DFT results

CsZnTiOF5 (No. 74); r²SCAN+rVV10; total magnetic moment per atom 0.00 μB/atom
behierite (TaBO4); PBE0; total magnetic moment per atom 0.00 μB/atom
Ba3Er4O9 (No. 155); r²SCANh (remark: 4f moments left out); total magnetic moment per atom 0.00 μB/atom
Ti4AgCdC2 (No. 187); DFT-r2SCAN (remark: the magnetic order is undecided); total magnetic moment per atom 0.07 μB/atom
Ga5As3Te3 (No. 8); DFT-r2SCAN; total magnetic moment per atom 0.00 μB/atom
TiVGeC (No. 164); DFT-r2SCAN; total magnetic moment per atom 0.00 μB/atom
SrZn2O3 (Pmn21); DFT-r2SCAN; total magnetic moment per atom 0.00 μB/atom
La4Cu (No. 87); DFT-PBEsol; total magnetic moment per atom 0.00 μB/atom